DFT results

AlGeSe (P-3m1) by HSE06 => calculated bandgap 1.14 eV
Ga4B9N9S4 (R-3m) by r2SCAN+rVV10 => atomic volume 13.4 Å3/atom
ordered Ga0.8Al0.2As (No. 82) by r2SCAN => high-frequency dielectric constant ε∞ (r2SCAN) 10.78
K4VP2Br2 (No. 131) by the learned potential PET-OMATPES, at its own relaxed structure and not DFT's => volume of the structure optimised with an ML potential alone 32.65 Å3/atom, formation energy after relaxation with a machine-learned potential only -1.232 eV/atom, MLIP E_hull (MLIP-relaxed structure) 45 meV per atom
LuTa2O5N (No. 5) by PBE => formation enthalpy -2.73 eV/atom
Sr2GaTcO6 (strontium gallium technetium oxide) (No. 123) by r2SCAN => atomic volume 12.0 Å3/atom
spinel cadmium dichromium tetraoxide (No. 227) by r2SCAN+U => calculated density 5.81 g/cm³, energy relative to competing phases -42 meV per atom [experiment: density = 5.79 g/cm³ (cubic, 290 K)]
La2YbO4I (No. 123) by the free ion's multiplets => free-ion μ_eff of the f ion at 300 K 4.5 μ_B